First-principles data

At the ωB97M-V//PBE0-D3(BJ) level, the gas-phase reaction MoF2Cl3 → MoF2Cl2 + Cl shows a bond dissociation enthalpy at 298 K of 212.6 kJ/mol, a Gibbs energy of reaction at 298 K and 1 bar of 168 kJ/mol, a Gibbs energy of reaction at 500 K and 1 bar of 139 kJ/mol and a Gibbs energy of reaction at 700 K and 1 bar of 109 kJ/mol. At the ωB97M-V//PBE0-D3(BJ) level, the gas-phase reaction MgCpBr → MgCp + Br (remark: not checked against measurements) shows a bond dissociation enthalpy at 298 K of 416.0 kJ/mol, a Gibbs energy of reaction at 298 K and 1 bar of 379 kJ/mol, a Gibbs energy of reaction at 500 K and 1 bar of 352 kJ/mol and a Gibbs energy of reaction at 700 K and 1 bar of 325 kJ/mol. At the ωB97M(2)//PBE0-D3(BJ) level, the gas-phase reaction PHCl2 → PCl2 + H shows a bond dissociation enthalpy at 298 K of 304.3 kJ/mol. At the CCSD(T)//PBE0-D3(BJ) level, the gas-phase reaction HfEt(NMe2)3 → HfEt(NMe2)2 + NMe2 (remark: not checked against measurements) shows a bond dissociation enthalpy at 298 K of 412.8 kJ/mol. At the CCSD(T)//PBE0-D3(BJ) level, the gas-phase reaction NbCl4(OtBu) → NbCl4 + OtBu (remark: not checked against measurements) shows a bond dissociation enthalpy at 298 K of 346.1 kJ/mol. At the ωB97M-V//PBE0-D3(BJ) level, the gas-phase reaction Mg(SiH3)Cl → MgCl + SiH3 (remark: not checked against measurements) shows a bond dissociation enthalpy at 298 K of 256.3 kJ/mol, a Gibbs energy of reaction at 298 K and 1 bar of 214 kJ/mol, a Gibbs energy of reaction at 500 K and 1 bar of 184 kJ/mol and a Gibbs energy of reaction at 700 K and 1 bar of 155 kJ/mol. According to ωB97M-V//PBE0-D3(BJ), the gas-phase reaction Cu(MeCp)2 → Cu(MeCp) + MeCp (remark: not checked against measurements) has a bond dissociation enthalpy at 298 K of 187.6 kJ/mol, a Gibbs energy of reaction at 298 K and 1 bar of 136 kJ/mol, a Gibbs energy of reaction at 500 K and 1 bar of 98 kJ/mol and a Gibbs energy of reaction at 700 K and 1 bar of 59 kJ/mol. According to ωB97M-V//PBE0-D3(BJ), the gas-phase reaction BH2(OEt) → BH(OEt) + H (remark: not checked against measurements) has a bond dissociation enthalpy at 298 K of 439.3 kJ/mol, a Gibbs energy of reaction at 298 K and 1 bar of 404 kJ/mol, a Gibbs energy of reaction at 500 K and 1 bar of 379 kJ/mol and a Gibbs energy of reaction at 700 K and 1 bar of 353 kJ/mol. According to PBE0-D3(BJ), the gas-phase reaction TiMe → Ti + Me (remark: a ground state's spin is unsure) has a bond dissociation enthalpy at 298 K of 246.5 kJ/mol and a reaction entropy at 298 K and 1 bar of 113 J/(mol K). At the ωB97M(2)//PBE0-D3(BJ) level, the gas-phase reaction YCp3(C2H4) → YCp3 + C2H4 (remark: not checked against measurements) shows a bond dissociation enthalpy at 298 K of 18.1 kJ/mol. According to CCSD(T)//PBE0-D3(BJ), the gas-phase reaction Mo(vtms)(CO)5 → Mo(CO)5 + SiMe3(vinyl) (vtms: vinyltrimethylsilane) has a bond dissociation enthalpy at 298 K of 131.2 kJ/mol. According to ωB97M(2)//PBE0-D3(BJ), the gas-phase reaction SbH2Cl → SbH2 + Cl has a bond dissociation enthalpy at 298 K of 315.3 kJ/mol. According to PBE0-D3(BJ), the gas-phase reaction ZrMe(NMe2)3 → ZrMe(NMe2)2 + NMe2 (remark: not checked against measurements) has a bond dissociation enthalpy at 298 K of 361.6 kJ/mol and a reaction entropy at 298 K and 1 bar of 201 J/(mol K). According to ωB97M-V//PBE0-D3(BJ) in PySCF, the gas-phase reaction AlH2(NEtMe) → AlH2 + NEtMe (remark: not checked against measurements) has a bond dissociation enthalpy at 298 K of 401.1 kJ/mol. According to PBE0-D3(BJ), the gas-phase reaction GeH3(tBu) → GeH3 + tBu has a bond dissociation enthalpy at 298 K of 273.7 kJ/mol and a reaction entropy at 298 K and 1 bar of 189 J/(mol K). At the ωB97M-V//PBE0-D3(BJ) level, the gas-phase reaction NiCl2(NHMe2) → NiCl2 + HNMe2 (remark: this method missed its lab check; unsure, as CCSD(T) disagrees) shows a bond dissociation enthalpy at 298 K of 137.8 kJ/mol, a Gibbs energy of reaction at 298 K and 1 bar of 96 kJ/mol, a Gibbs energy of reaction at 500 K and 1 bar of 66 kJ/mol and a Gibbs energy of reaction at 700 K and 1 bar of 37 kJ/mol. At the PBE0-D3(BJ) level, the gas-phase reaction Co(triaz)2 → Co(triaz) + triaz (triaz: 1,3-diisopropyltriazenido) (remark: not checked against measurements; a ground state's spin is unsure) shows a bond dissociation enthalpy at 298 K of 367.2 kJ/mol and a reaction entropy at 298 K and 1 bar of 183 J/(mol K). At the PBE0-D3(BJ) level, the gas-phase reaction Ru(CO)4(NMe3) → Ru(CO)3(NMe3) + CO (remark: this method missed its lab check) shows a bond dissociation enthalpy at 298 K of 125.1 kJ/mol and a reaction entropy at 298 K and 1 bar of 168 J/(mol K). According to r2SCAN-D4//PBE0-D3(BJ), the gas-phase reaction Cr(CO)5(CNMe) → Cr(CO)5 + CNMe (CNMe: methyl isocyanide) (remark: this method missed its lab check) has a bond dissociation enthalpy at 298 K of 199.0 kJ/mol. At the CCSD(T)//PBE0-D3(BJ) level, the gas-phase reaction Zr(NHtBu)(OMe)3 → Zr(OMe)3 + NHtBu (remark: not checked against measurements) shows a bond dissociation enthalpy at 298 K of 390.0 kJ/mol. At the ωB97M-V//PBE0-D3(BJ) level, the gas-phase reaction InMe(OH)2 → In(OH)2 + Me (remark: not checked against measurements) shows a bond dissociation enthalpy at 298 K of 264.7 kJ/mol, a Gibbs energy of reaction at 298 K and 1 bar of 222 kJ/mol, a Gibbs energy of reaction at 500 K and 1 bar of 192 kJ/mol and a Gibbs energy of reaction at 700 K and 1 bar of 162 kJ/mol. According to CCSD(T)//PBE0-D3(BJ), the gas-phase reaction HfCl3(acac) → HfCl3 + acac (acac: acetylacetonato) (remark: not checked against measurements) has a bond dissociation enthalpy at 298 K of 537.3 kJ/mol. According to r2SCAN-D4//PBE0-D3(BJ), the gas-phase reaction Cu(hfac)(vtms) → Cu(hfac) + SiMe3(vinyl) (hfac: hexafluoroacetylacetonato, vtms: vinyltrimethylsilane) (remark: this method missed its lab check) has a bond dissociation enthalpy at 298 K of 215.2 kJ/mol. According to ωB97M(2)//PBE0-D3(BJ), the gas-phase reaction Mo(NtBu)2Br2 → Mo(NtBu)2Br + Br has a bond dissociation enthalpy at 298 K of 360.7 kJ/mol. According to ωB97M(2)//PBE0-D3(BJ), the gas-phase reaction AuMe3(PH3) → AuMe3 + PH3 (remark: this method missed its lab check) has a bond dissociation enthalpy at 298 K of 122.4 kJ/mol. According to ωB97M-V//PBE0-D3(BJ), the gas-phase reaction Al(NH2)2(NMe2) → Al(NH2)(NMe2) + NH2 (remark: not checked against measurements) has a bond dissociation enthalpy at 298 K of 458.9 kJ/mol, a Gibbs energy of reaction at 298 K and 1 bar of 411 kJ/mol, a Gibbs energy of reaction at 500 K and 1 bar of 379 kJ/mol and a Gibbs energy of reaction at 700 K and 1 bar of 347 kJ/mol. At the CCSD(T)//PBE0-D3(BJ) level, the gas-phase reaction SiH2F2 → SiHF2 + H shows a bond dissociation enthalpy at 298 K of 405.6 kJ/mol. According to CCSD(T)//PBE0-D3(BJ), the gas-phase reaction PbEt4 → PbEt3 + Et has a bond dissociation enthalpy at 298 K of 220.1 kJ/mol. According to PBE0-D3(BJ), the gas-phase reaction V(tBu)4 → V(tBu)3 + tBu has a bond dissociation enthalpy at 298 K of 127.8 kJ/mol and a reaction entropy at 298 K and 1 bar of 238 J/(mol K). At the ωB97M(2)//PBE0-D3(BJ) level, the gas-phase reaction GaMe2(tBu) → GaMe2 + tBu (remark: not checked against measurements) shows a bond dissociation enthalpy at 298 K of 275.4 kJ/mol. According to CCSD(T)//PBE0-D3(BJ), the gas-phase reaction ZnCl(SMe) → ZnCl + SMe (remark: not checked against measurements) has a bond dissociation enthalpy at 298 K of 327.0 kJ/mol. According to CCSD(T)//PBE0-D3(BJ), the gas-phase reaction AlCp3 → AlCp2 + Cp (remark: not checked against measurements) has a bond dissociation enthalpy at 298 K of 269.5 kJ/mol.